BiInSb<sub>2</sub>Te<sub>6</sub> (space group C2), ordered, space group C2, 54% unlike pairs / LDA / density of states within about 0.4 eV of the Fermi energy: 0.447 states/eV per atom
Sc2OsAg (space group P4/mmm) / LDA / density of states within about 0.2 eV of the Fermi energy: 0.486 states/eV per atom / Fermi velocity averaged over the Fermi surface: 5.325 10⁵ m/s